DFT results

Cu2O (space group Pn-3m), F on O's site by DD-RSH-CAM (remark: this charge state isn't settled) → nearest-neighbor F-Cu distance (charge state +1) 1.95 angstrom, off-centre displacement of the F atom at charge +1 0.03 angstrom, nearest-neighbor F-Cu distance (charge state 0) 2.08 angstrom, off-centre displacement of the F atom at charge 0 1.49 angstrom, nearest-neighbor F-Cu distance (charge state -1) 2.15 angstrom, off-centre displacement of the F atom at charge -1 1.69 angstrom